Computed values

PBEsol on HSE06 geometries predicts that the C–K complex (C_{O}–K_{i}) in α-quartz SiO2 (P3221) (charge 0, spin 1/2, about C1 symmetry, nucleus: K with 8 O at 2.48 to 3.01 Å, part of the defect, 4.96 Å from the atom with the most spin) (remark: the sign means little, as η is near 1) has a ³⁹K quadrupole coupling χ = eQV_zz/h of 4.30 MHz.